DFT results

Crystal & Symmetry & Case & Functional & Remark & E$_{surf}$ [J/m2] \\
\hline
La$_{3}$RhAu intermetallic & Cmcm, No. 63 & (110) facet, thickness t = 11.7 Å & DFT (PBEsol) & - & 1.0 \\
NiAgCu2Al6 & Cm & (010) surface, 4.1 Å film & PET-OMat-S (machine-learned potential) & - & 1.1 \\
Mg2ZnTe3 & Cc & (010) surface, 6.7 Å film & DFT (PBEsol) & - & 0.4 \\
Sr$_{6}$AlSb$_{2}$ (strontium aluminum antimonide) & P-62m, No. 189 & (10-10) facet, thickness t = 14.9 Å & PET-OMat-S (machine-learned potential) & - & 0.3 \\
LaTa$_{2}$Fe$_{3}$ intermetallic & P4/mmm, No. 123 & (101) facet, thickness t = 11.6 Å & DFT (PBEsol) & - & 2.5 \\
Li2O & Fm-3m & (311) surface, 5.5 Å film & DFT (r2SCAN) & - & 1.6 \\
RuIr$_{5}$ intermetallic & P4/mmm, No. 123 & (110) facet, thickness t = 7.6 Å & r2SCAN+SOC & doubtful: it includes the strain energy of another functional's geometry & 3.2 \\
CoCu4Al5 & C2/m & (100) surface, 5.0 Å film & DFT (PBEsol) & - & 1.8 \\
HfZr2C3 & P-3m1 & (10-10) surface, 5.7 Å film & hybrid DFT (HSE06) & doubtful: it includes the strain energy of another functional's geometry & 4.0 \\
CaAs$_{2}$ (calcium arsenide) & Pnma, No. 62 & (001) facet, thickness t = 10.4 Å & r2SCAN+D3(BJ)+SOC & doubtful: it includes the strain energy of another functional's geometry & 0.9 \\
InAl$_{4}$N$_{2}$P$_{3}$ & R3m, No. 160 & (11-20) facet, thickness t = 7.3 Å & DFT (LDA) & doubtful: it includes the strain energy of another functional's geometry & 0.8 \\
GeSc2Te4 & I-4m2 & (100) surface, 11.6 Å film & hybrid DFT (HSE06) & - & 0.2 \\
Zr2TaSi2 & P4/mbm & (100) surface, 13.7 Å film & hybrid DFT (HSE06) & doubtful: it includes the strain energy of another functional's geometry & 2.8 \\
RbAlO$_{2}$ (rubidium aluminate) & I-42d, No. 122 & (110) facet, thickness t = 4.0 Å & SevenNet-l3i5 (machine-learned potential) & - & 1.0 \\
Co$_{2}$Cu$_{2}$Al intermetallic & I4/mmm, No. 139 & (101) facet, thickness t = 8.2 Å & PET-OMat-S (machine-learned potential) & - & 1.9 \\
MgMnAu2 & P4/mmm & (110) surface, 6.8 Å film & MACE-MPA-0 (machine-learned potential) & - & 0.8 \\
delafossite silver indium oxide & R-3m, No. 166 & (10-10) facet, thickness t = 3.8 Å & DFT (PBEsol) & - & 1.3 \\
MoCu4 & I4/mmm & (110) surface, 3.6 Å film & hybrid DFT (HSE06) & doubtful: it includes the strain energy of another functional's geometry & 1.7 \\
Ti$_{3}$TaIn$_{2}$C$_{2}$ (titanium tantalum indium carbide) & P3m1, No. 156 & (11-20) facet, thickness t = 7.8 Å & hybrid DFT (HSE06) & doubtful: it includes the strain energy of another functional's geometry & 2.5 \\
Ta$_{3}$W$_{2}$Mo$_{3}$ intermetallic & Immm, No. 71 & (010) facet, thickness t = 11.2 Å & PET-OMAD-S (machine-learned potential) & - & 3.1 \\
Pd13Sn2 & P-1 & (001) surface, 15.4 Å film & HSEsol & doubtful: it includes the strain energy of another functional's geometry & 1.8 \\
LaSb (lanthanum antimonide) & P4/mmm, No. 123 & (110) facet, thickness t = 17.5 Å & hybrid DFT (HSE06) & doubtful: it includes the strain energy of another functional's geometry & 0.7 \\
YAlSi$_{2}$ (yttrium aluminum silicide) & P-3m1, No. 164 & (10-11) facet, thickness t = 6.7 Å & r2SCAN+SOC & doubtful: it includes the strain energy of another functional's geometry & 1.5 \\
SrMnGe (strontium manganese germanide) & P4/nmm, No. 129 & (100) facet, thickness t = 6.0 Å & DFT (PBEsol) & - & 1.0 \\